Calculated properties

According to r2SCAN+rVV10, Pm-3m RuAl(110) on Fd-3m MgAl2O4(110) (remark: this method failed a lab check: work of separation) has a work of separation of 1.35 J/m². At the r2SCAN+rVV10 with HSE06 band edges level, a film of orthorhombic BeO<sub>2</sub>H<sub>2</sub> (001) on tetragonal SnO<sub>2</sub> (100) shows a valence offset (film less substrate) of 0.0598 eV and a conduction offset (film less substrate) of 4.81 eV. According to r2SCAN, rhombohedral Hf1 O12 Rb2 Te3 (R-3m) has a density of 5.64 g/cm³, an energy above competing phases of -96 meV/atom and a cohesive energy of 4.49 eV/atom. At the r2SCAN+rVV10 level, Cu(111) on ZnTiO3(10−14) (ilmenite structure) (remark: this method failed a lab check: a work of adhesion's change between two substrates) shows a work of separation of 1.08 J/m², a work of adhesion (at most twice the metal's surface energy) of 1.08 J/m² and a contact angle of 115 degrees. According to r2SCAN+rVV10, hexagonal Pm (0001)/tetragonal Ca<sub>4</sub>P<sub>2</sub>O (001) has a shortest distance across of 2.90 Å and an interface dipole of 1.10 eV. According to r2SCAN+rVV10, Pnma PtSi(100) on P4/mmm Ba2Nb5O9(001) has a work of separation of 1.64 J/m², a shortest distance across of 1.73 Å and a contact potential of 2.06 eV. According to r2SCAN+rVV10 with HSE06 band edges, a film of cubic La<sub>2</sub>Zr<sub>2</sub>O<sub>7</sub> (110) on tetragonal Si<sub>3</sub>Ge (112) [diamond structure (110)] has a valence offset (film less substrate) of -3.49 eV and a conduction offset (film less substrate) of 1.24 eV. At the r2SCAN+rVV10 with HSE06 band edges level, P4/mmm MnIr(110) on P63mc CdS(10-10) (remark: this method failed a lab check: a barrier's change between two metals on one substrate) shows an electron barrier of 0.329 eV and a hole barrier of 1.86 eV.